Computed values

Formula; Space group; System; Functional; Substitution energy E_sub [eV]
InSb2O4Br; P4/mmm; Cl substituting for Br, 1 in 4; r2SCAN+D3(BJ)-ATM; -0.3